Simulation summary

Compound  Space group  Case  Functional  DOS near EF (about ±0.4 eV) [states/eV per atom]
Ca2RhNiGe2  P-4m2  neutral Ca vacancy, 24-atom cell  r²SCAN+rVV10  0.721
Sc₂NiAl  No. 25  V_Sc⁰ defect (14-fold site), 32-atom simulation cell  DFT (r2SCAN)  0.616